Computed values

* 4H-SiC in P63mc, vacancy of C, 4H polytype, charge +1, spin 1/2, on the quasi-cubic site of C, about Cs symmetry, nucleus: Si with 3 C at 1.85 to 1.90 Å, with the most spin: DD-PBE0 on HSE06 geometries net unpaired spin inside the atomic Voronoi polyhedron 0.184 electrons
* gallium mononitride (GaN), interstitial Co (Co$_{i}$), charge +1, spin 1, about C3v symmetry, nucleus: Co with 6 N at 2.13 to 2.41 Å and 6 Ga at 2.26 to 2.56 Å, part of the defect and with the most spin: PBEsol on HSE06 geometries net unpaired spin inside the atomic Voronoi polyhedron 1.676 electrons
* disilicon dinitride oxide (Si$_2$N$_2$O) in Cmc2$_1$, no. 36, complex formed by the N vacancy and an Al substitutional on Si (V$_{N}$–Al$_{Si}$), charge -1, spin 1/2, about C1 symmetry, nucleus: Si with 1 O at 1.63 Å and 3 N at 1.70 to 1.73 Å, 2.95 Å from the atom with the most spin: r2SCAN on HSE06 geometries net unpaired spin inside the atomic Voronoi polyhedron 0.011 electrons
* diamond cubic Si in Fd-3m, interstitial Cr, charge +1, spin 5/2, about Td symmetry, nucleus: Cr with 10 Si at 2.47 to 2.76 Å, part of the defect and with the most spin: PBEsol on HSE06 geometries net unpaired spin inside the atomic Voronoi polyhedron 3.280 electrons
* gallium monophosphide (GaP), complex formed by the P vacancy and the Ga vacancy (V$_{P}$–V$_{Ga}$), charge -1, spin 1/2, about Cs symmetry, nucleus: Ga with 4 P at 2.36 to 2.38 Å, 3.71 Å from the atom with the most spin, mean of 2 alike: r2SCAN on HSE06 geometries (remark: this charge is never the stable one) net unpaired spin inside the atomic Voronoi polyhedron 0.008 electrons
* rutile tin(IV) oxide in P4$_2$/mnm, no. 136, native O interstitial (O$_{i}$), charge +1, spin 1/2, about C1 symmetry, nucleus: Sn with 6 O at 2.04 to 2.09 Å, 3.41 Å from the atom with the most spin: HSE06 net unpaired spin inside the atomic Voronoi polyhedron 0.000 electrons
* ferroelectric orthorhombic hafnium(IV) oxide, complex formed by the O vacancy and the Hf vacancy (V$_{O}$–V$_{Hf}$), charge -1, spin 1/2, on the O site with 3 Hf at a mean 2.10 Å, about C1 symmetry, nucleus: Hf with 7 O at 2.08 to 2.23 Å, 2.08 Å from the atom with the most spin: DD-PBE0 on HSE06 geometries (remark: this charge is never the stable one; the electron may be partly the host's own) net unpaired spin inside the atomic Voronoi polyhedron -0.006 electrons
* quartz (silicon(IV) oxide) in P3$_2$21, no. 154, vanadium substitutional on Si, charge -1, spin 1, about C2 symmetry, nucleus: V with 4 O at 1.86 Å, part of the defect and with the most spin: r2SCAN on HSE06 geometries net unpaired spin inside the atomic Voronoi polyhedron 1.802 electrons
* β-trisilicon tetranitride in P6$_3$/m, no. 176, Zr substitutional on Si (Zr$_{Si}$), charge -1, spin 1/2, about Cs symmetry, nucleus: Si with 4 N at 1.66 to 1.77 Å, 2.94 Å from the atom with the most spin: PBEsol on HSE06 geometries net unpaired spin inside the atomic Voronoi polyhedron 0.016 electrons
* InGaZnO4 in P2/m, F on O's site next to Li on Zn's site, Ga and Zn ordered in rows, charge +1, spin 1/2, on the O site with 3 In and 1 Zn at a mean 2.12 Å, about Cs symmetry, nucleus: F with 1 Li at 2.08 Å and 3 In at 2.28 to 2.32 Å, part of the defect, 2.83 Å from the atom with the most spin: HSE06 net unpaired spin inside the atomic Voronoi polyhedron 0.003 electrons, integrated p spin density inside the atomic PAW sphere 0.003 electrons
* zinc-blende GaAs in F-43m, vacancy of Ga, charge -2, spin 1/2, about C3v symmetry, nucleus: Ga with 4 As at 2.44 to 2.49 Å, 5.97 Å from the atom with the most spin, mean of 3 alike: r2SCAN on HSE06 geometries (remark: sensitive to the k-mesh) net unpaired spin inside the atomic Voronoi polyhedron 0.015 electrons
* zircon-type ZrSiO$_4$, N substitutional on O (N$_{O}$), charge 0, spin 1/2, about Cs symmetry, nucleus: O with 1 Si at 1.63 Å and 2 Zr at 2.13 to 2.29 Å, 2.83 Å from the atom with the most spin, mean of 2 alike: r2SCAN on HSE06 geometries net unpaired spin inside the atomic Voronoi polyhedron 0.024 electrons